diffusion of H along the Ir(111)–β-Si$_{3}$N$_{4}$(0001) coincidence boundary, 25:3 supercell match, relative rotation 30°, with the strain (3.2% and 3.2%) applied to Si$_{3}$N$_{4}$ by DFT (PBEsol) (remark: the same calculation in r2SCAN missed its lab check; an idealized interface; some host atoms leave their sites in the lowest form) → migration activation energy E$_{m}$ of the H interstitial along [$\bar{1}$01] 1.24 eV, migration activation energy E$_{m}$ of the H interstitial along [1$\bar{2}$1] 1.24 eV